Calculated properties

Compound & Space group & Case & Method & Remark & Defect formation enthalpy ΔH$_f$ [eV] \\
\hline
trigonal ordered MoS$_{0.25}$Se$_{0.25}$Te$_{1.5}$ & P3m1, trigonal & neutral Mo-site vacancy (site 2 of 4), 36-atom cell, from the pure elements & DFT-LDA & doubtful: it includes the strain energy of another functional's geometry & 3.24 \\
BaSnO3 & Cmmm & neutral Ba vacancy, under -1.2% of biaxial strain in the (110) plane, 30-atom cell, from the pure elements & GGA-PBEsol & doubtful: it includes the strain energy of another functional's geometry & 9.06 \\
hexagonal ordered Sc$_{0.5}$Al$_{0.5}$N & P$\bar{6}$m2, hexagonal & neutral N-site vacancy (next to 2 Al and 3 Sc), 48-atom cell, from the pure elements & DFT-LDA & - & 4.14 \\
triclinic In$_4$O$_3$Te$_3$ & P1, triclinic & neutral In-site vacancy (site 3 of 4), 30-atom cell, from the pure elements & GGA-PBEsol & doubtful: it relaxed to a cell whose proportions differ from the given one's by over 8% & 2.26 \\
monoclinic ordered CdSe$_{0.4}$Te$_{0.6}$ & Cm, monoclinic & neutral Se-on-Te antisite defect (site 2 of 3), 30-atom cell, from the pure elements & GGA-PBEsol & - & -0.34 \\
monoclinic ZrSSe & C2/m, monoclinic & neutral S-on-Se antisite defect, 36-atom cell, from the pure elements & rev-vdW-DF2 & - & -0.50 \\
trigonal InGaBAs$_3$ & P3m1, trigonal & neutral In-on-Ga antisite defect, 24-atom cell, from the pure elements & PET-MAD-S 1.6 (machine-learned potential) & - & 0.62 \\
B2 NiAl & Pm-3m & neutral Al-on-Ni antisite, 32-atom cell, Ni-rich & GGA-PBEsol & - & 3.21 \\
Mo4Se7Te & P3m1 & neutral Te-on-Se antisite (site 1 of 7), 36-atom cell, from the pure elements & MACE-MPA-0+D3(BJ) (machine-learned potential) & - & 0.69 \\
orthorhombic ordered GaAs$_{0.25}$Sb$_{0.75}$ & Amm2, orthorhombic & neutral As-on-Sb antisite defect (site 1 of 2), 32-atom cell, from the pure elements & PBE+D3(BJ) & doubtful: it includes the strain energy of another functional's geometry & -0.19 \\
ordered As$_2$S$_{1.5}$Se$_{1.5}$ & - & neutral As-on-S antisite defect (site 2 of 3) in a sheet, 30-atom cell, from the pure elements & RPBE+D3 & doubtful: it includes the strain energy of another functional's geometry & 1.20 \\
LaCoAl4 & Pmma & neutral Al-on-Co antisite, 24-atom cell, from the pure elements & GGA-PBE & doubtful: it includes the strain energy of another functional's geometry & 2.76 \\